Calculated properties

HSE12s predicts that the (001) surface of SrSeO4 (P21/c) (10.4 Å film) (remark: doubtful: it includes the strain energy of another functional's geometry) has an E_surf of 0.37 J/m2.
MACE-MPA-0 (machine-learned potential) predicts that a (010)-oriented W2Si3Ge surface (Amm2, #38) (9.1 Å thin film) has an E_surf of 1.73 J/m2.
GGA-PBEsol predicts that the (111) surface of Sc6In2N (Fm-3m) (20.6 Å film) has an E_surf of 1.36 J/m2.
GGA-PBEsol gives a (11-20)-oriented TiNb3CN3 surface (R3m, #160) (4.6 Å thin film) an E_surf of 2.90 J/m2.